Calculated properties

TlInCl4Br2 (P1) / HSE06+D3 / mean nearest-neighbour (NN) distance of indium for a coordination number of 6 2.584 Å
ScIn2AuO6 (P-1) / r2SCAN meta-GGA / mean nearest-neighbour (NN) distance of indium for a coordination number of 6 2.232 Å
Cu2InGaW4O16 (C2) / HSE06 hybrid DFT / mean nearest-neighbour (NN) distance of indium for a coordination number of 6 2.143 Å / mean nearest-neighbour (NN) distance of gallium for a coordination number of 6 2.015 Å
CaIn2O4 (P21/m) / r2SCAN meta-GGA / mean nearest-neighbour (NN) distance of indium for a coordination number of 6 2.186 Å
Fr2In2I3Br (Pm) / DFT (PBEsol) / mean nearest-neighbour (NN) distance of indium for a coordination number of 6 3.441 Å
YInNb2O8 (P2) / r2SCAN meta-GGA / mean nearest-neighbour (NN) distance of indium for a coordination number of 6 2.195 Å / mean nearest-neighbour (NN) distance of yttrium for a coordination number of 6 2.277 Å